OsBe2 (space group Pnma, orthorhombic); r2SCAN; mean atomic volume: 9.6 Å3/atom
Li5Zn6Sc3S13 (space group P3m1, trigonal); r2SCAN; mean atomic volume: 18.3 Å3/atom